Calculated properties

ZrNiGa [#189] by TASK (remark: not checked against measurements; the lattice has imaginary phonons at 295 K in one or more functionals) → ρ₀λ product along a (constant mean free path approximation) 277 ×10⁻¹⁶ Ω m², c-axis ρ₀λ figure of merit in the constant-mean-free-path approximation 9.00 ×10⁻¹⁶ Ω m², (ρ₀λ)_avg, average over transport directions, constant mean free path 25.3 ×10⁻¹⁶ Ω m²
Heusler Cu2ZrAl [Fm-3m] by RPBE (remark: not checked against measurements) → ρ₀λ figure of merit in the constant-mean-free-path approximation 12.6 ×10⁻¹⁶ Ω m²
Heusler Cu2TiIn, cell and coordinates from the r²SCAN meta-GGA by PBEsol → ρ₀λ figure of merit in the constant-mean-free-path approximation 12.4 ×10⁻¹⁶ Ω m²
BaIrIn4 [#51], relaxed using the r2SCAN functional, b the shortest axis and a the longest by LAK → ρ₀λ product along a (constant mean free path approximation) 30.6 ×10⁻¹⁶ Ω m², b-axis ρ₀λ figure of merit in the constant-mean-free-path approximation 20.8 ×10⁻¹⁶ Ω m², c-axis ρ₀λ figure of merit in the constant-mean-free-path approximation 39.4 ×10⁻¹⁶ Ω m², resistivity × mean free path (constant MFP, based on direction-averaged conductivity) 28.2 ×10⁻¹⁶ Ω m²
LaPd2Si2 [#139], cell and coordinates from the r²SCAN meta-GGA by HSE06 → ρ₀λ product along a (constant mean free path approximation) 15.6 ×10⁻¹⁶ Ω m², c-axis ρ₀λ figure of merit in the constant-mean-free-path approximation 8.57 ×10⁻¹⁶ Ω m², resistivity × mean free path (constant MFP, based on direction-averaged conductivity) 12.3 ×10⁻¹⁶ Ω m²
CaPdCd2 [#62], geometry optimized at the r²SCAN level, axis convention c < a < b by PBEsol → ρ₀λ product along a (constant mean free path approximation) 16.4 ×10⁻¹⁶ Ω m², b-axis ρ₀λ figure of merit in the constant-mean-free-path approximation 14.1 ×10⁻¹⁶ Ω m², c-axis ρ₀λ figure of merit in the constant-mean-free-path approximation 18.7 ×10⁻¹⁶ Ω m², resistivity × mean free path (constant MFP, based on direction-averaged conductivity) 16.2 ×10⁻¹⁶ Ω m²
L12 LaSn3 [#221] by HSE06 (remark: not checked against measurements; the lattice has imaginary phonons at 295 K in one or more functionals) → ρ₀λ figure of merit in the constant-mean-free-path approximation 9.67 ×10⁻¹⁶ Ω m²
NaPd3H2 [#65], geometry optimized at the r²SCAN level, axis convention c < a < b by PBEsol → ρ₀λ product along a (constant mean free path approximation) 22.9 ×10⁻¹⁶ Ω m², b-axis ρ₀λ figure of merit in the constant-mean-free-path approximation 16.2 ×10⁻¹⁶ Ω m², c-axis ρ₀λ figure of merit in the constant-mean-free-path approximation 10.1 ×10⁻¹⁶ Ω m², resistivity × mean free path (constant MFP, based on direction-averaged conductivity) 14.7 ×10⁻¹⁶ Ω m²
Nb2OsB2 [#128], cell and coordinates from the r²SCAN meta-GGA by HSE06 → ρ₀λ product along a (constant mean free path approximation) 20.5 ×10⁻¹⁶ Ω m², c-axis ρ₀λ figure of merit in the constant-mean-free-path approximation 18.5 ×10⁻¹⁶ Ω m², resistivity × mean free path (constant MFP, based on direction-averaged conductivity) 19.8 ×10⁻¹⁶ Ω m²
C15 CuBe2 by RPBE (remark: not checked against measurements) → ρ₀λ figure of merit in the constant-mean-free-path approximation 13.4 ×10⁻¹⁶ Ω m²
SrPdIn2 [Cmcm], r2SCAN structure, axes a < c < b by r2SCAN → ρ₀λ product along a (constant mean free path approximation) 20.2 ×10⁻¹⁶ Ω m², b-axis ρ₀λ figure of merit in the constant-mean-free-path approximation 22.7 ×10⁻¹⁶ Ω m², c-axis ρ₀λ figure of merit in the constant-mean-free-path approximation 14.5 ×10⁻¹⁶ Ω m², resistivity × mean free path (constant MFP, based on direction-averaged conductivity) 18.4 ×10⁻¹⁶ Ω m²
Td-NbIrTe4, r2SCAN-relaxed structure, a < b < c by r2SCAN (remark: without dispersion, so weakly bound layers or chains may lie too far apart; its Fermi surface is small, so slight doping could change this greatly) → ρ₀λ product along a (constant mean free path approximation) 79.5 ×10⁻¹⁶ Ω m², b-axis ρ₀λ figure of merit in the constant-mean-free-path approximation 645 ×10⁻¹⁶ Ω m², c-axis ρ₀λ figure of merit in the constant-mean-free-path approximation 269 ×10⁻¹⁶ Ω m², resistivity × mean free path (constant MFP, based on direction-averaged conductivity) 168 ×10⁻¹⁶ Ω m²
SrPtAs [#194], cell and coordinates from the r²SCAN meta-GGA by HSE06 → ρ₀λ product along a (constant mean free path approximation) 11.0 ×10⁻¹⁶ Ω m², c-axis ρ₀λ figure of merit in the constant-mean-free-path approximation 86.3 ×10⁻¹⁶ Ω m², resistivity × mean free path (constant MFP, based on direction-averaged conductivity) 15.5 ×10⁻¹⁶ Ω m²
Pt3Ga7 [Im-3m], r2SCAN structure by HSE06 → ρ₀λ figure of merit in the constant-mean-free-path approximation 17.7 ×10⁻¹⁶ Ω m²
L12 LaPb3 [Pm-3m], r2SCAN structure by r2SCAN → ρ₀λ figure of merit in the constant-mean-free-path approximation 10.6 ×10⁻¹⁶ Ω m²
C14 Laves phase LuOs2, cell and coordinates from the r²SCAN meta-GGA by r2SCAN → ρ₀λ product along a (constant mean free path approximation) 15.8 ×10⁻¹⁶ Ω m², c-axis ρ₀λ figure of merit in the constant-mean-free-path approximation 6.37 ×10⁻¹⁶ Ω m², resistivity × mean free path (constant MFP, based on direction-averaged conductivity) 10.6 ×10⁻¹⁶ Ω m²
Zr2TlC [P63/mmc], r2SCAN structure by PBEsol → ρ₀λ product along a (constant mean free path approximation) 16.0 ×10⁻¹⁶ Ω m², c-axis ρ₀λ figure of merit in the constant-mean-free-path approximation 73.4 ×10⁻¹⁶ Ω m², resistivity × mean free path (constant MFP, based on direction-averaged conductivity) 21.7 ×10⁻¹⁶ Ω m²
Lu3Pt4 [R-3], r2SCAN structure by PBEsol → ρ₀λ product along a (constant mean free path approximation) 26.0 ×10⁻¹⁶ Ω m², c-axis ρ₀λ figure of merit in the constant-mean-free-path approximation 22.0 ×10⁻¹⁶ Ω m², resistivity × mean free path (constant MFP, based on direction-averaged conductivity) 24.5 ×10⁻¹⁶ Ω m²
CaMgPb [Pnma], r2SCAN structure, axes b < a < c by r2SCAN+SOC (remark: its Fermi surface is small, so slight doping could change this greatly) → ρ₀λ product along a (constant mean free path approximation) 212 ×10⁻¹⁶ Ω m², b-axis ρ₀λ figure of merit in the constant-mean-free-path approximation 151 ×10⁻¹⁶ Ω m², c-axis ρ₀λ figure of merit in the constant-mean-free-path approximation 125 ×10⁻¹⁶ Ω m², resistivity × mean free path (constant MFP, based on direction-averaged conductivity) 155 ×10⁻¹⁶ Ω m²
LaRuGe [#129], cell and coordinates from the r²SCAN meta-GGA by HSE06 → ρ₀λ product along a (constant mean free path approximation) 18.4 ×10⁻¹⁶ Ω m², c-axis ρ₀λ figure of merit in the constant-mean-free-path approximation 13.6 ×10⁻¹⁶ Ω m², resistivity × mean free path (constant MFP, based on direction-averaged conductivity) 16.5 ×10⁻¹⁶ Ω m²
ZrBe5 [#191], cell and coordinates from the r²SCAN meta-GGA by LAK → ρ₀λ product along a (constant mean free path approximation) 18.5 ×10⁻¹⁶ Ω m², c-axis ρ₀λ figure of merit in the constant-mean-free-path approximation 21.0 ×10⁻¹⁶ Ω m², resistivity × mean free path (constant MFP, based on direction-averaged conductivity) 19.3 ×10⁻¹⁶ Ω m²
D022 TaNi3, cell and coordinates from the r²SCAN meta-GGA by r2SCAN → ρ₀λ product along a (constant mean free path approximation) 12.8 ×10⁻¹⁶ Ω m², c-axis ρ₀λ figure of merit in the constant-mean-free-path approximation 14.8 ×10⁻¹⁶ Ω m², resistivity × mean free path (constant MFP, based on direction-averaged conductivity) 13.4 ×10⁻¹⁶ Ω m²
Li4RhH4 [#87], cell and coordinates from the r²SCAN meta-GGA by LAK → ρ₀λ product along a (constant mean free path approximation) 26.5 ×10⁻¹⁶ Ω m², c-axis ρ₀λ figure of merit in the constant-mean-free-path approximation 14.6 ×10⁻¹⁶ Ω m², resistivity × mean free path (constant MFP, based on direction-averaged conductivity) 20.9 ×10⁻¹⁶ Ω m²
TiS [#187], cell and coordinates from the r²SCAN meta-GGA by HSE06 → ρ₀λ product along a (constant mean free path approximation) 95.6 ×10⁻¹⁶ Ω m², c-axis ρ₀λ figure of merit in the constant-mean-free-path approximation 112 ×10⁻¹⁶ Ω m², resistivity × mean free path (constant MFP, based on direction-averaged conductivity) 100 ×10⁻¹⁶ Ω m²
C40 TaGe2, cell and coordinates from the r²SCAN meta-GGA by HSE06 → ρ₀λ product along a (constant mean free path approximation) 16.3 ×10⁻¹⁶ Ω m², c-axis ρ₀λ figure of merit in the constant-mean-free-path approximation 20.0 ×10⁻¹⁶ Ω m², resistivity × mean free path (constant MFP, based on direction-averaged conductivity) 17.4 ×10⁻¹⁶ Ω m²
ZrGa2-type Al2Ti, with b the longer of the a and b axes by PBEsol (remark: not checked against measurements) → ρ₀λ product along a (constant mean free path approximation) 14.4 ×10⁻¹⁶ Ω m², b-axis ρ₀λ figure of merit in the constant-mean-free-path approximation 20.1 ×10⁻¹⁶ Ω m², c-axis ρ₀λ figure of merit in the constant-mean-free-path approximation 24.2 ×10⁻¹⁶ Ω m², (ρ₀λ)_avg, average over transport directions, constant mean free path 18.7 ×10⁻¹⁶ Ω m²
LaRu2Ge2 [#139], cell and coordinates from the r²SCAN meta-GGA by r2SCAN+SOC → ρ₀λ product along a (constant mean free path approximation) 26.8 ×10⁻¹⁶ Ω m², c-axis ρ₀λ figure of merit in the constant-mean-free-path approximation 10.7 ×10⁻¹⁶ Ω m², resistivity × mean free path (constant MFP, based on direction-averaged conductivity) 17.8 ×10⁻¹⁶ Ω m²
Hf2Al [#140], cell and coordinates from the r²SCAN meta-GGA by r2SCAN+SOC → ρ₀λ product along a (constant mean free path approximation) 18.7 ×10⁻¹⁶ Ω m², c-axis ρ₀λ figure of merit in the constant-mean-free-path approximation 9.07 ×10⁻¹⁶ Ω m², resistivity × mean free path (constant MFP, based on direction-averaged conductivity) 13.8 ×10⁻¹⁶ Ω m²
ZrPtAl [P-62m], r2SCAN structure by r2SCAN → ρ₀λ product along a (constant mean free path approximation) 28.9 ×10⁻¹⁶ Ω m², c-axis ρ₀λ figure of merit in the constant-mean-free-path approximation 9.37 ×10⁻¹⁶ Ω m², resistivity × mean free path (constant MFP, based on direction-averaged conductivity) 17.1 ×10⁻¹⁶ Ω m²
Au2InGa2 [#194] by RPBE (remark: not checked against measurements) → ρ₀λ product along a (constant mean free path approximation) 11.0 ×10⁻¹⁶ Ω m², c-axis ρ₀λ figure of merit in the constant-mean-free-path approximation 15.2 ×10⁻¹⁶ Ω m², (ρ₀λ)_avg, average over transport directions, constant mean free path 12.1 ×10⁻¹⁶ Ω m²
Pt5AlP [#123], cell and coordinates from the r²SCAN meta-GGA by LAK → ρ₀λ product along a (constant mean free path approximation) 44.2 ×10⁻¹⁶ Ω m², c-axis ρ₀λ figure of merit in the constant-mean-free-path approximation 31.4 ×10⁻¹⁶ Ω m², resistivity × mean free path (constant MFP, based on direction-averaged conductivity) 38.9 ×10⁻¹⁶ Ω m²
LiSr2Ge3 [#70], r2SCAN-relaxed structure, a < b < c by LAK (remark: its Fermi surface is small, so slight doping could change this greatly) → ρ₀λ product along a (constant mean free path approximation) 219 ×10⁻¹⁶ Ω m², b-axis ρ₀λ figure of merit in the constant-mean-free-path approximation 113 ×10⁻¹⁶ Ω m², c-axis ρ₀λ figure of merit in the constant-mean-free-path approximation 268 ×10⁻¹⁶ Ω m², resistivity × mean free path (constant MFP, based on direction-averaged conductivity) 175 ×10⁻¹⁶ Ω m²